1. TiPN3 (space group Cc, #9): DFT-r2SCAN hydrostatic piezoelectric coefficient dh 4.9 pC/N, maximum shear-mode piezoelectric charge coefficient 10.5 pC/N, max. thickness-shear k² 4.3 %
2. Ca2Ge2Bi (space group P4/mbm): DFT-PBEsol atomic volume 25 A^3/atom
3. Ca3Mg3Pd2Pt (space group P-62m, #189): DFT-r2SCAN heat of formation -0.7 eV atom⁻¹
4. BaMn2Bi2 (space group P-3m1): r2SCAN, averaged at 300 K mean hole effective mass mh* 0.41 m_0
5. RbTe (space group Pbam): DFT-r2SCAN calculated Kane parameter Ep for the transition across the lowest direct bandgap 0.00 eV
6. CsH2PO4 (space group Fdd2, #43): r2SCAN+rVV10 magnetic moment per atom 0.0 Bohr magnetons per atom
7. Ge2BrCl3 (space group Pc, #7): DFT-HSE06 calculated E_gap 3.7 eV
8. monoclinic wolframite ScNbO4: DFT-r2SCAN (remark: without LO-TO splitting) maximum zone-center phonon frequency (no LO-TO splitting) 821 cm-1
9. Hf2BN (space group R-3m, #166): DFT-r2SCAN atomic volume 13 A^3/atom
10. CsBi2ClF6 (space group P-3m1, #164): PBEsol, harmonic lowest Γ-point optical phonon frequency (PBEsol, negative if imaginary) -46 cm-1, ω_max(Γ) (PBEsol, no NAC) 476 cm-1, minimum phonon wavenumber over wave vectors that double the unit cell (DFT-PBEsol, negative when imaginary) -55 cm-1, largest imaginary phonon frequency from PBEsol (shown as negative, 0 if none) -55 cm-1, PBEsol highest phonon frequency ω_max 477 cm-1
11. PbSO3 (space group P2_1/m, #11): DFT-r2SCAN electron Fröhlich coupling constant α 3.74, electron Fröhlich polaron binding energy E_pol 141.8 meV, hole Fröhlich coupling constant α 6.75, average LO phonon energy 36 meV, electronic dielectric constant used for the polaron calculation 4.17, static dielectric constant used in the polaron calculation 35.0
12. Th2TlSb (space group R-3m): DFT (LDA) calculated density 10.62 g cm⁻³, density of states at the Fermi level 0.39 per eV per atom
13. TiSnO4 (space group Cmmm, #65): r2SCAN with independent particles and G0W0's gap, where absorption reaches 1 per μm photon energy at which the absorption coefficient reaches 1 μm⁻¹ 4.36 eV
14. Li2PtP (space group F-43m, #216): DFT-PBEsol magnetic moment per atom 0.0 Bohr magnetons per atom
15. LiSi8 (space group P-6m2): DFT-r2SCAN heat of formation 0.1 eV atom⁻¹
16. K2Sn2O3 (space group Pmmn, #59): r2SCAN, averaged at 300 K mean hole effective mass mh* 0.27 m_0